DFT results

| compound | symmetry | method | shear modulus [GPa] | Young's modulus [GPa] |
|---|---|---|---|---|
| wilhelmkleinite (ZnFe2(AsO4)2(OH)2) | - | r2SCAN+U | 51 | 130 |
| Hf4ZrN4 | I4/m | r2SCAN meta-GGA | 128 | 325 |
| strontium cobalt fluoride (SrCoF5) | P21/c, no. 14 | r2SCAN+U | 29 | 76 |
| palladium indium germanide (Pd8InGe2) | Immm, no. 71 | r2SCAN meta-GGA | 49 | 134 |
| yttrium thallium nitride (Y6Tl2N) | Fm-3m, no. 225 | r2SCAN meta-GGA | 40 | 100 |
| silver magnesium oxide (Ag2MgO4) | I41/amd, no. 141 | r2SCAN+U | 28 | 75 |
| silver chromium oxide (AgCr3O8) | C2/m, no. 12 | r2SCAN+U | 29 | 74 |
| Cu3SiS4 | Pmn21, no. 31 | r2SCAN meta-GGA | 34 | 90 |
| copper cadmium oxide (Cu2CdO4) | I41/a, no. 88 | r2SCAN+U+rVV10 | 57 | 152 |
| scandium palladium silicide (Sc3Pd7Si4) | C2/m, no. 12 | r2SCAN meta-GGA | 59 | 157 |
| CrAl7 intermetallic | Cmmm, no. 65 | r2SCAN meta-GGA | 56 | 141 |
| indium tungsten oxide (InWO4) | P2/c, no. 13 | r2SCAN meta-GGA | 62 | 163 |
| GdNbRu2 intermetallic | Fm-3m, no. 225 | r2SCAN meta-GGA | 57 | 155 |
| barium aluminum germanide (Ba7Al4Ge9) | Fmm2, no. 42 | r2SCAN meta-GGA | 29 | 71 |
| Mg2SnGeN4 | Pmn21 | r2SCAN meta-GGA | 78 | 198 |
| Sb2AsS2 | C2/m, no. 12 | r2SCAN meta-GGA | 17 | 43 |
| titanium tungsten molybdenum boride (Ti3W2MoB4) | Amm2, no. 38 | r2SCAN meta-GGA | 193 | 466 |
| Sr11In3Ga4 intermetallic | Fm-3m, no. 225 | GGA-PBEsol | 15 | 38 |
| Sr3AlO4F | I4/mcm, no. 140 | r2SCAN meta-GGA | 61 | 153 |
| Mo2O5 | I-4 | r2SCAN+U | 56 | 148 |
| rubidium uranium oxide (RbUO3) | Pm-3m, no. 221 | r2SCAN+rVV10 | 76 | 195 |
| Hf5BN4 | I4/m, no. 87 | r2SCAN meta-GGA | 181 | 440 |
| LaVN3 | P21/c | r2SCAN meta-GGA | 45 | 116 |
| BiAsO4 | P21/c | r2SCAN+rVV10 | 45 | 118 |